DFT results

L12 MnPt3 (Pm-3m) by BLYP → minimum optical phonon frequency ω_min at the Γ point (imaginary modes negative) 88.91 1/cm
2H-WTe2 (P63/mmc) by rev-vdW-DF2 → minimum optical phonon frequency ω_min at the Γ point (imaginary modes negative) 22.70 1/cm
MgZnO2 (P3m1), -4.5% biaxial strain in the (0001) plane, other dimensions held by PBEsol → minimum optical phonon frequency ω_min at the Γ point (imaginary modes negative) 98.26 1/cm, direction-averaged optical dielectric constant 3.667
HfSn2GeO8 (Cm) by SevenNet-0 (machine-learned potential) → minimum optical phonon frequency ω_min at the Γ point (imaginary modes negative) 65.83 1/cm
PdCuAl2 (P-3m1) by PET-OMAD-S (machine-learned potential) → minimum optical phonon frequency ω_min at the Γ point (imaginary modes negative) 140.8 1/cm
SrAlSi (P-6m2) by r²SCAN → minimum optical phonon frequency ω_min at the Γ point (imaginary modes negative) 120.5 1/cm
trigonal selenium (P3_221), +1.6% biaxial strain in the (0001) plane by PET-MAD-S 1.6+D3(BJ) (machine-learned potential) (remark: doubtful: it relaxed to a cell whose proportions differ from the given one's by over 8%) → minimum optical phonon frequency ω_min at the Γ point (imaginary modes negative) 89.22 1/cm
Ga2CS (P3m1), +1% biaxial strain in the (0001) plane by PBE → minimum optical phonon frequency ω_min at the Γ point (imaginary modes negative) 98.87 1/cm
Sc3AlN4 (P-43m), -1.5% uniaxial strain along [110] by r²SCAN → minimum optical phonon frequency ω_min at the Γ point (imaginary modes negative) 223.4 1/cm
PbSrTi2O6 (P4mm) by PBE → minimum optical phonon frequency ω_min at the Γ point (imaginary modes negative) -48.79 1/cm, direction-averaged optical dielectric constant 6.541, orientationally averaged refractive index in the long-wavelength limit 2.558, birefringence (ne − no) -0.182 [experimental value: Pb0.5Sr0.5TiO3 (alloy): refractive index 2.27 (film, at 532 nm)]
LiBaAs (P-6m2), +1.2% biaxial strain in the (0001) plane by SevenNet-l3i5 (machine-learned potential) → minimum optical phonon frequency ω_min at the Γ point (imaginary modes negative) 53.69 1/cm
CdCl2 (cadmium(II) chloride) (R-3m), +1.5% biaxial strain in the (0001) plane by rev-vdW-DF2 → minimum optical phonon frequency ω_min at the Γ point (imaginary modes negative) 126.7 1/cm